First-principles data

Ti₂Pt in I4/mmm, #139 | rev-vdW-DF2 | calculated band gap E_g 0.00 eV
cubic aluminium nitride in F4̄3m, #216 | GW (G₀W₀@HSE06) | calculated band gap E_g 5.35 eV; vs observed: band gap 5.34 eV (zincblende)
RuPt₂Zn in I4̄m2, #119 | HSE | calculated band gap E_g 0.00 eV
SrMg2P2 in P-3m1 | HSE | calculated band gap E_g 2.11 eV
Sr4SnPbO8 in C2/m | DFT-LDA | calculated band gap E_g 2.06 eV
YScO₃ (yttrium orthoscandate) in R32, #155 | r2SCAN+D3(BJ)-ATM | calculated band gap E_g 4.96 eV; vs observed: YScO3 (phase not stated): band gap 5.8 eV (film, co-sputtered on Ge)
BiScO₃ (bismuth scandium oxide) in R3c, #161, in the unit cell of BiGaO₃ | optB88-vdW | calculated band gap E_g 3.14 eV
WAlO₄ in C2/m, #12, under biaxial strain of +1% in the (001) plane | DD-r2SCANH | calculated band gap E_g 2.83 eV
MgYScIn in F4̄3m, #216 | HSE | calculated band gap E_g 0.00 eV
TiVSi in P4/nmm, #129 | N12 | calculated band gap E_g 0.00 eV
MgTi in P6̄m2, #187 | GGA-PBEsol | calculated band gap E_g 0.00 eV
KAgGeCl₆ in F4̄3m, #216 | HSE | calculated band gap E_g 3.21 eV
D03 triiron aluminide, +2% biaxial strain in (001), no Poisson relaxation | HSE12s | calculated band gap E_g 0.00 eV; vs observed: unstrained Fe3Al (Fm-3m): band gap 0 eV (metallic, no gap)
GeCu₂O₄ in C2/c, #15, uniaxially strained by +2.4% along [100] | B1WC | calculated band gap E_g 2.41 eV
CaHOBr in P6₃mc, #186, in the unit cell of SrHOBr | HSE | calculated band gap E_g 5.32 eV
Sc₂V₂O₇ in C2/m, #12 | LAK | calculated band gap E_g 0.49 eV
LiNbOsPb in F-43m | HSE03 | calculated band gap E_g 0.87 eV
MoB₂ (molybdenum diboride) in P6₃/mmc, #194 | DFT-LDA | calculated band gap E_g 0.00 eV; vs observed: MoB2 (hexagonal, P6/mmm): band gap 0 eV (metallic, no gap)
ScNaSe2 in R3m, on the lattice of ScAgSe2 | HSE | calculated band gap E_g 2.53 eV
Zr₂S in P3̄m1, #164 | GGA-PBEsol | calculated band gap E_g 0.00 eV
LaCuPb in P63mc | DFT-LDA | calculated band gap E_g 0.00 eV
Sr₄SnP in P4/mmm, #123 | HSE12+SOC | calculated band gap E_g 0.00 eV
PbTiO₃ (lead titanium oxide) in Imma, #74 | HSE | calculated band gap E_g 2.70 eV
YTeF in C2/m, #12 | HSE | calculated band gap E_g 1.10 eV